Computed values

crystal & space group & system & method & remark & defect–dislocation binding energy at E$_{F}$ = E$_{V}$ + 0.51 eV, positive for attraction [eV] & defect–dislocation binding energy at E$_{F}$ = E$_{V}$ + 2.07 eV, positive for attraction [eV] \\
\hline
SiC & P63mc & interstitial He at the C core of the basal 90° Shockley partial, 4H polytype, Burgers vector 1/3⟨1-100⟩, line along ⟨11-20⟩, glide plane (0001), core structure: glide set, with the single-period reconstruction, one defect per 12.3 Å of line & r²SCAN & this method missed its lab check in Si; the clean core has a lower form, which was corrected for & 0.68 & 0.68 \\